Calculated properties

When calcite-type cadmium carbonate (+0.75% [0001] uniaxial strain) is calculated with DFT-PBEsol, the avg. transverse strain εT is -0.207 %.